[r²SCAN] SrFe₂Al₆Si₃ in No. 191: average volume per atom = 16.4 Å³/atom
[r²SCAN] CaIn₂Sn in No. 123, wavelength: 499, thickness: 10: colour coordinate b* = 1, chroma in the L*a*b* color space = 1, solar absorptance αs (flat surface) = 19 %, visible light transmission (VLT) at 10 nm film thickness = 22 %, width of the hyperbolic energy window = 0.00 eV, reflectance difference between polarizations at 499 nm = 4 points